crystal & method & Rh-C distance in the transition state (breaking bond) [Å] & magnitude of the transition state's imaginary frequency (rigid slab) [cm-1] & net Bader charge on the adsorbate in the transition state [e] & zero-point correction to the forward barrier [eV] \\
\hline
RhO(CH2CHCH2)* → RhO* + CH2CHCH2* on Rh(111) & rev-vdW-DF2 & 2.95 & 111 & -0.52 & -0.07 \\